Calculated properties

Calculations on the (110) surface of LiAsSe2 [Cc] with r2SCAN+rVV10 yield a γ_surf of 0.31 J m-2.
With DFT (r2SCAN), we obtain for the B2 S1 (101) surface [I41/amd, No. 141] a γ_surf of 1.78 J m-2.